Simulation summary

Within MACE-MPA-0 (machine-learned potential), CdGeSi2O7 [C2, No. 5] is found to have a bulk modulus K of 158 GPa.

NaYC$_{2}$O$_{6}$ [C2, No. 5] (+0.8% uniaxial strain along [100]) was studied in GGA-PBEsol, where its computed smallest valence-to-conduction band gap at the same k-point equals 4.598 eV.

Be3Ti [R-3m] was studied in CHGNet 0.3.0 (machine-learned potential), where its mean atomic volume equals 10.2 A^3/atom.

Within GGA-PBE, barium monosilicide (BaSi) [Cmcm, No. 63] (-1.5% biaxial strain in the (001) plane) is found to have an E(ε) − E(0) of 3.461 meV atom⁻¹ and a mean in-plane normal stress in the tension-positive convention of -1.194 GPa.

Within r²SCAN, Sn$_{2}$Ge$_{3}$Si$_{3}$ [Pm, No. 6] (remark: doubtful) is found to have a density of electronic states g(E) within roughly 0.2 eV on either side of the Fermi level of 0.034 states/eV per atom.

Within GGA-PBEsol, NiCu$_{2}$Zn [P4/mmm, No. 123] (at 12 GPa) is found to have a density of electronic states g(E) within roughly 0.2 eV on either side of the Fermi level of 0.268 states/eV per atom and a mean Fermi speed of 6.553 10⁵ m/s.

Mn$_{3}$Co$_{3}$GaGe [P4mm, No. 99] was studied in GGA-PBE, where its density of electronic states g(E) within roughly 0.2 eV on either side of the Fermi level equals 0.817 states/eV per atom, its spin polarisation of the electronic states near the Fermi level equals 5.45 % and its max. atomic spin moment m$_{s}$ equals 2.159 μB.

Within SevenNet-l3i5+D3(BJ) (machine-learned potential), SrAl6HfO12 [C2] (+0.75% biaxial strain in the (001) plane) is found to have a mean atomic volume of 12.1 A^3/atom.

InScZnO$_{4}$ [R3m, No. 160] (+3% uniaxial strain along [1-100], other dimensions held) was studied in GGA-PBEsol, where its E(ε) − E(0) equals 7.418 meV atom⁻¹ and its σ (uniaxial, tension positive) equals 6.772 GPa.

TiOTe [P3m1, No. 156] was studied in r2SCAN+rVV10, where its computed electronic band gap equals 0.00 eV.

SrCo4BiO7 [Cmc21] was studied in PBE+U, where its cell parameter a equals 6.384 Å, its unit cell dimension b equals 11.06 Å and its lattice constant c equals 10.55 Å.

GaIn6P7 [R3m] was studied in GGA-PBEsol, where its cell parameter a equals 4.114 Å, its lattice constant c equals 70.59 Å, its crystal density equals 4.696 g/cm^3, its mean nearest-neighbour (NN) spacing equals 2.502 Å, its shortest bond length from In to its first coordination sphere equals 2.529 Å and its longest In bond length in the first coordination shell equals 2.552 Å.